Simulation summary

Compound, System, Theory, Remark, Segregation energy from substitutional solution in bulk rhodium (negative when the solute is bound) [eV]
Ru at the Rh Σ3 (112)[1-10] symmetric tilt GB (fcc), "substituting for Rh 0.5 Å from the boundary plane, one solute atom per 0.71 nm²", DFT-r2SCAN, this method missed its lab check, 0.07